DFT results

reaction CH3OH* → CH3* + OH* on Ru(10-15) precovered with 2.4 Me-amd per nm², 1.69 nm² cell, Me-amd: N,N'-dimethylacetamidinate by harmonic transition-state theory on RPBE//rev-vdW-DF2 => 300 °C reverse rate constant per site at unit coverages, log10(k/s⁻¹) -3.2, log10 of the unblocked reaction probability per gas-surface encounter at 300 °C (no blocking by the layer) -16.8
surface reaction N2H4(ads) + I(ads) → NH2NH(ads) + HI(ads) on Mo(110) bearing 5.3 preadsorbed I per nm², simulation cell of 1.12 nm² in the surface plane by harmonic transition-state theory on r2SCAN+rVV10//rev-vdW-DF2 (remark: the same calculation in rev-vdW-DF2 missed its lab check on clean surfaces' barriers; the barrier may be too high, as the path starts above the reactants' lowest state) => 300 °C reverse rate constant per site at unit coverages, log10(k/s⁻¹) 4.3